First-principles data

[MS2] HfSTe, sheet, 2L, θ = 180°, Te atop Te: density of states within about 0.2 eV of the Fermi level = 0.206 states/eV per atom
[DFT (LDA)] HgGeSe2, sheet, two layers, turned 180°, Se over Hg: density of states within about 0.2 eV of the Fermi level = 0.160 states/eV per atom
[DFT-PBEsol] ZnIn2S4, sheet, two layers, turned 180°, S over a deeper S (remark: doubtful): density of states within about 0.2 eV of the Fermi level = 0.120 states/eV per atom
[DFT (LDA)] iron(II) bromide (FeBr2), sheet, parallel bilayer, Br-on-Fe stacking: density of states within about 0.2 eV of the Fermi level = 1.250 states/eV per atom, spin polarisation near the Fermi level = -100 %, largest spin moment on one atom = 3.330 μB
[PBE+rVV10L] tantalum disulfide (TaS2), sheet, 2L, θ = 180°, S atop S: density of states within about 0.2 eV of the Fermi level = 0.742 states/eV per atom
[DFT-PBE] bismuth nitride (Bi3N4), sheet, 2L, θ = 180°, N atop N: density of states within about 0.2 eV of the Fermi level = 0.449 states/eV per atom
[PBE+D3(BJ)] TaSTe, sheet: density of states within about 0.2 eV of the Fermi level = 0.776 states/eV per atom
[r2SCAN+rVV10] ZrCl, sheet (remark: doubtful): density of states within about 0.2 eV of the Fermi level = 0.198 states/eV per atom
[rSCAN] GeBiSbSe4, sheet, 2L, θ = 180°, Se aligned over a deeper Se atom: density of states within about 0.2 eV of the Fermi level = 0.050 states/eV per atom
[DFT (LDA)] CrSe2, sheet, two layers, turned 180°, Se over Cr: density of states within about 0.2 eV of the Fermi level = 0.814 states/eV per atom, spin polarisation near the Fermi level = 83.84 %, largest spin moment on one atom = 2.302 μB
[DFT (LDA)] Al2PbGeI2, sheet, bilayer, 180° twist, I on top of Al: density of states within about 0.2 eV of the Fermi level = 0.347 states/eV per atom
[DFT (LDA)] vanadium disulfide (VS2), sheet, bilayer, 180° twist, S on top of V: density of states within about 0.2 eV of the Fermi level = 0.893 states/eV per atom, spin polarisation near the Fermi level = -9.09 %, largest spin moment on one atom = 0.271 μB
[r2SCAN+D3(BJ)] titanium diselenide (TiSe2), sheet, two stacked monolayers, same orientation, selenium above deeper-lying selenium: density of states within about 0.2 eV of the Fermi level = 0.232 states/eV per atom, binding energy of the two layers = 0.401 J/m²
[PBE+D3(BJ)] zirconium titanium bromide (ZrTiBr2), sheet, two stacked monolayers, same orientation, bromine over hollow sites: density of states within about 0.2 eV of the Fermi level = 0.602 states/eV per atom, binding energy of the two layers = 0.358 J/m²
[DFT (LDA)] platinum telluride (PtTe), sheet, bilayer, parallel stacking, Te over Te: density of states within about 0.2 eV of the Fermi level = 0.554 states/eV per atom, binding energy of the two layers = 0.382 J/m²
[DFT (LDA)] CdSiSeTe2, sheet (remark: doubtful): density of states within about 0.2 eV of the Fermi level = 0.377 states/eV per atom
[DFT (LDA)] NbS2, sheet, two layers, turned 180°, S over Nb: density of states within about 0.2 eV of the Fermi level = 0.848 states/eV per atom
[PBEsol+D3(BJ)] CuAl2S4, sheet: density of states within about 0.2 eV of the Fermi level = 0.355 states/eV per atom
[LDA (VWN)] Al2GeI2, sheet, bilayer, 180° twist, I on top of Al: density of states within about 0.2 eV of the Fermi level = 0.219 states/eV per atom
[r2SCAN+D3(BJ)] indium(III) telluride (In2Te3), sheet, 2L, θ = 180°, Te atop Te: density of states within about 0.2 eV of the Fermi level = 0.329 states/eV per atom
[r2SCAN+D3(BJ)] SnTe2, sheet (remark: doubtful): density of states within about 0.2 eV of the Fermi level = 0.378 states/eV per atom
[PBE+D3(BJ)] Ta2SiS2, sheet, 2L, θ = 180°, S atop S: density of states within about 0.2 eV of the Fermi level = 0.346 states/eV per atom, binding energy of the two layers = 0.383 J/m²
[DFT (LDA)] MnS2, sheet, two layers, turned 180°, S over S: density of states within about 0.2 eV of the Fermi level = 0.489 states/eV per atom, spin polarisation near the Fermi level = -20.37 %, largest spin moment on one atom = 2.621 μB
[DFT-r2SCAN] HfSeTe, sheet, bilayer, parallel stacking, Te over Te: density of states within about 0.2 eV of the Fermi level = 0.137 states/eV per atom